First-principles data

compound & symmetry & functional & average altermagnetic spin splitting (HSE06) [eV] \\
\hline
VMnCuO$_{4}$ & Cmcm, #63 & a test of r²SCAN's magnetic order (no splitting calculated) & 0.000 \\